Computed values

According to r²SCAN+rVV10, perovskite (SrTiO3)_8 containing 1 Sr-site Ca and 1 Ti-site Zr (one quasi-random cell, stress-free, space group P1, pseudocubic axes a ≤ b ≤ c) (remark: this method missed its lab check; the perovskite cell's tilts and polarity may come from its cation order; the cell is polar, so this may be a frozen ferroelectric's response; omits the quantum motion that keeps real SrTiO3 non-polar) has a soft-mode frequency along a of 131 cm-1, a soft-mode frequency along b of 86 cm-1, a soft-mode frequency along c of 71 cm-1, a soft-mode share of the ionic permittivity along a of 0.13, a soft-mode share of the ionic permittivity along b of 0.22 and a soft-mode share of the ionic permittivity along c of 0.11.
According to GGA-PBEsol, Sr5Ti4O13 in the Ruddlesden-Popper structure with 4 substitutional Pb on the Sr sublattice per 2-formula-unit cell (lowest arrangement found, stress-free, space group P-1, the ideal Ruddlesden-Popper cell's axes a ≤ b) (remark: the same calculation in r2SCAN+rVV10 missed its lab check) has a soft-mode frequency along a of 47 cm-1, a soft-mode frequency along b of 141 cm-1, a soft-mode frequency along c of 39 cm-1, a soft-mode share of the ionic permittivity along a of 0.28, a soft-mode share of the ionic permittivity along b of 0.22 and a soft-mode share of the ionic permittivity along c of 0.61.
According to GGA-PBEsol, a (111) superlattice of perovskite SrTiO3 and BaTiO3 (3 and 1 cation planes in turn, stress-free, space group Cm, pseudocubic axes a ≤ b ≤ c) (remark: the same calculation in r2SCAN+rVV10 missed its lab check; the cell is polar, so this may be a frozen ferroelectric's response; its symmetry isn't settled; omits the quantum motion that keeps real SrTiO3 non-polar) has a soft-mode frequency along a of 7 cm-1, a soft-mode frequency along b of 7 cm-1 and a soft-mode share of the ionic permittivity along a of 0.29.
At the LDA level, perovskite BaZrO3 with 2 Zr replaced by Sn in a supercell of 8 formula units (one quasi-random cell, stress-free, space group Cmcm, pseudocubic axes a ≤ b ≤ c) (remark: the same calculation in r2SCAN+rVV10 missed its lab check) shows a soft-mode frequency along a of 116 cm-1, a soft-mode frequency along b of 116 cm-1, a soft-mode frequency along c of 115 cm-1, a soft-mode share of the ionic permittivity along a of 0.26, a soft-mode share of the ionic permittivity along b of 0.26 and a soft-mode share of the ionic permittivity along c of 0.24.